First-principles data

HSE06-D3(BJ)//r²SCAN+rVV10 run on α-cristobalite SiO2(101) with 4.9 × 10¹⁴ NH2 cm⁻², etch step (*O)3Si(NH2) + HF(g) + H2O(g) → (*O)2SiF(NH2) + *OH + H2O(g) (HF breaking the Si-O back bond, with H2O as the proton's relay), 1.63 nm² cell (remark: not checked against measurements; the surface is metastable, as it has a lower form) finished: E(slab with both reactants co-adsorbed) − E(slab) − ΣE(isolated molecules) = -1.28 eV, energy of reaction for infinitely separated reactants and products = 0.53 eV, energy of the separated products relative to the separated reactants for the best site found = -0.42 eV, ΔE_rxn from isolated reactants to adsorbed products (before desorption) = -0.09 eV